Computed values

Na5TlC12(BH4)2 in P-3m1 | r2SCAN+rVV10 | formation energy: -0.16 eV per atom
antimony telluride in C2/m, #12 | rev-vdW-DF2 | calculated band gap E_g: 0.12 eV; vs lab value: Sb2Te3 (phase not stated): band gap = 0.3 eV (approximate value, p-type)
CuAlSn2As4 in I-42m, #121 | r²SCAN | net spin moment: 0.00 μB per atom
Er2Pt9Ga3 in C2/c, #15 | r²SCAN | mass density: 16.50 g/cm^3 | formation energy ΔE_cp relative to the most competing phases: 8 meV/atom | electronic DOS g(E_F): 0.34 per eV per atom
CsZr12Si12Sb8Te4 in Fmmm, #69 | r2SCAN+rVV10 | B_0: 46 GPa
MgAl3PTe4 in P1, #1 | r²SCAN | mass density: 4.04 g/cm^3 | formation energy ΔE_cp relative to the most competing phases: 38 meV/atom | cohesive energy: 3.46 eV per atom
Ta2V3O12 in Pbcn, #60 | r²SCAN | cell volume per atom: 16.2 A^3/atom
ZrRh2Bi in I4/mmm, #139 | GGA-PBEsol | formation energy: -0.48 eV per atom
zinc sulfide in R3m, #160 | HSE | calculated band gap E_g: 3.38 eV; vs lab value: ZnS (β, F-43m): band gap = 3.54 eV (300 K)
CaSnF6 in P-31c | r2SCAN, averaged at 300 K, over all directions | direction-averaged hole mass: 33.46 m_0
InSiAsO6 in P312 | HSE | cell volume per atom: 9.9 A^3/atom
NaCu3Zr2O6 in P63/mcm, (11-20) surface | r²SCAN | surface energy per unit area: 0.86 J/m2